Computed values

monoclinic thallium rhenium selenide (Tl2Re3Se6) in C2/c, point defect H_i / the study of a defect (r2SCAN, against HSE06's band edges) / defect formation energy at mid-gap under the most favorable growth conditions 1.32 eV
delafossite copper aluminum oxide in R-3m, point defect H_i / the study of a defect (r2SCAN+rVV10, against HSE06's band edges) / defect formation energy at mid-gap under the most favorable growth conditions 1.85 eV